DFT results

compound, case, theory, remark, "common logarithm of the rate constant of the forward reaction in s⁻¹ per site, at 200 °C and unit coverages", "common logarithm of the rate constant of the forward reaction in s⁻¹ per site, at 300 °C and unit coverages", "common logarithm of the rate constant of the forward reaction in s⁻¹ per site, at 400 °C and unit coverages"
reaction MoCp(CO)2(NO)* + H* → Mo(CO)2(NO)* + CpH* on Mo(110) precovered with 11.4 H per nm², 1.75 nm² of surface per periodic cell, harmonic transition-state theory on r2SCAN+rVV10//rev-vdW-DF2, "the same calculation in rev-vdW-DF2 missed its lab check on clean surfaces' barriers; an adsorbed state may be short-lived; only an estimate, as no saddle converged; may be too fast, as any rise to the separated fragments isn't counted", -45.3, -34.7, -27.2